DFT results

[HSE06] Sc2AuIn (P4/mmm), at 2 GPa (remark: doubtful; without LO-TO splitting): highest optical phonon frequency at Γ = 247 cm⁻¹
[r2SCAN+D3(BJ)] MoVS3Te (P3m1) (remark: without LO-TO splitting): highest optical phonon frequency at Γ = 456 cm⁻¹
[GAM] orthorhombic CdHg3STe3 (Amm2), (001) biaxial strain, ε∥ = +1.6%, ε⊥ = 0 (remark: without LO-TO splitting): highest optical phonon frequency at Γ = 169 cm⁻¹
[r2SCAN] Mg3N2 (R-3c) (remark: without LO-TO splitting): highest optical phonon frequency at Γ = 572 cm⁻¹
[r2SCAN] monoclinic Sc2Te3 (C2/c) (remark: without LO-TO splitting): highest optical phonon frequency at Γ = 259 cm⁻¹
[PBEsol] trigonal Ge3Si2C (P3m1), +1% biaxial strain parallel to (10-10) (remark: without LO-TO splitting): highest optical phonon frequency at Γ = 724 cm⁻¹
[r2SCAN] rhombohedral MgCN2 (R-3m), uniaxial [11-20] strain of -2% (remark: without LO-TO splitting): highest optical phonon frequency at Γ = 2184 cm⁻¹
[PBEsol] cubic Mn2CoSn (F-43m), uniaxial [111] strain of +2.4% (remark: doubtful; without LO-TO splitting): highest optical phonon frequency at Γ = 246 cm⁻¹
[SevenNet-l3i5 (machine-learned potential)] orthorhombic Ca2PdO4 (Cmmm) (remark: without LO-TO splitting): highest optical phonon frequency at Γ = 496 cm⁻¹
[PBEsol] hexagonal Ti3Cu4Sn2 (P-62m) (remark: without LO-TO splitting): highest optical phonon frequency at Γ = 271 cm⁻¹
[SevenNet-0 (machine-learned potential)] NbCo2Pt (Fm-3m) (remark: without LO-TO splitting): highest optical phonon frequency at Γ = 142 cm⁻¹
[PET-OMat-S+D3(BJ) (machine-learned potential)] monoclinic InSiTe2S (C2), under 2 GPa (remark: without LO-TO splitting): highest optical phonon frequency at Γ = 536 cm⁻¹
[MACE-MPA-0 (machine-learned potential)] MgHfPtZn (F-43m) (remark: without LO-TO splitting): highest optical phonon frequency at Γ = 256 cm⁻¹
[PBEsol] trigonal Mg2Y3In (P-3m1) (remark: without LO-TO splitting): highest optical phonon frequency at Γ = 231 cm⁻¹
[PET-OMAD-S (machine-learned potential)] tetragonal Sc6InN7 (I4/mmm) (remark: without LO-TO splitting): highest optical phonon frequency at Γ = 618 cm⁻¹
[r2SCAN] orthorhombic In4NP2Bi (Pmm2) (remark: doubtful: differences from other cells or methods may come from unequal k-meshes, smearings or other settings; without LO-TO splitting): highest optical phonon frequency at Γ = 393 cm⁻¹
[HSE06] monoclinic Ba2SrCaS4 (P2/m), uniaxial [100] strain of +1.5% (remark: without LO-TO splitting): highest optical phonon frequency at Γ = 249 cm⁻¹
[r2SCAN] BaSrMgMoO6 (F-43m), at 20 GPa (remark: without LO-TO splitting): highest optical phonon frequency at Γ = 911 cm⁻¹
[PET-OMat-S (machine-learned potential)] monoclinic TaNb3CN (Cm) (remark: without LO-TO splitting): highest optical phonon frequency at Γ = 631 cm⁻¹
[PBEsol] NaMgLa2 (Pmm2) (remark: without LO-TO splitting): highest optical phonon frequency at Γ = 178 cm⁻¹
[r2SCAN] trigonal Mg2CdHgTe4 (P3m1), -1% biaxial strain parallel to (0001) (remark: without LO-TO splitting): highest optical phonon frequency at Γ = 271 cm⁻¹
[PBEsol] monoclinic TaMo5 (P2/m), uniaxial [100] strain of +2% (remark: doubtful: it relaxed to a cell whose proportions differ from the given one's by over 8%; without LO-TO splitting): highest optical phonon frequency at Γ = 270 cm⁻¹
[PET-OMAD-S (machine-learned potential)] monoclinic Pb2Ge3C (Cm) (remark: without LO-TO splitting): highest optical phonon frequency at Γ = 590 cm⁻¹
[rVV10] HBr phase III, under 1 GPa (remark: without LO-TO splitting): highest optical phonon frequency at Γ = 2149 cm⁻¹